Computed values

* trigonal Al3In3Sb2PAs3 (space group P31m): DFT (LDA) (remark: doubtful: it includes the strain energy of another functional's geometry) mixing energy relative to InAlPAs and InAlSbAs in the P3m1 structure -10.08 meV per atom